Mg5SeTe4 in I-4m2
functional: PBEsol
softest optical mode frequency at q = 0 (negative if unstable): 36.87 1/cm
average ε∞: 5.491
isotropically averaged refractive index n(λ → ∞): 2.343
double refraction (ne − no): 0.001